Simulation summary

r2SCAN gives an O atom (bonded to 1 In, 1 Ga and 1 Zn; 3.29 Å from the defect) at interstitial H (charge +1; as a hydroxyl; nearest metals Zn at 2.6 Å, In at 2.7 Å, In at 2.8 Å, Ga at 3.2 Å and Ga at 3.2 Å) in low-density amorphous InGaZnO₄ (5.53 g/cm³) (remark: such values missed their lab check; a learned potential made the glass; includes a lasting rearrangement of the glass) a ¹⁷O QCC (C_Q) of 3.65 MHz and an EFG asymmetry parameter η of 0.66. transition-state theory on r²SCAN+rVV10 gives the reaction [C2H3O2]* + Ru(dmpd)2 → dmpd* + [C2H3O2]Ru(dmpd) (Ru(dmpd)2 = bis(2,4-dimethylpentadienyl)ruthenium) at a full inhibitor layer of acetic acid (bound by AcOH + OH* → C2H3O2* + H2O; 3.4 per nm²), less one molecule per cell, on amorphous SiO2 with 4.1 OH per nm² (1.45 nm² cell, gas at 10 Pa) (remark: not checked against measurements; a higher saddle may lie on the way; a lower path may exist; a spectator ligand has slipped on or left its metal; from a constrained structure, not a true saddle; one patch of a glass that a learned potential made; the slab has a lower form; with estimated vibrations) a log₁₀ of the net reaction rate per surface site (s⁻¹) at 150 °C, side reactions ignored of -41.8, a log₁₀ of the net reaction rate per surface site (s⁻¹) at 250 °C, side reactions ignored of -34.1 and a log₁₀ of the net reaction rate per surface site (s⁻¹) at 350 °C, side reactions ignored of -28.9.